{"formula": "NbReS2Se2", "sg": "#187", "xc": "PET-OMat-S (machine-learned potential)", "remark": "doubtful: it includes the strain energy of another functional's geometry", "heat of formation [eV per atom]": -0.51}